First-principles data

* tetragonal RhPt₂Zn₃ (space group P4/mmm, tetragonal), (101) surface plane, 11.4 Å film: r2SCAN+SOC surface energy γ 1.98 J/m^2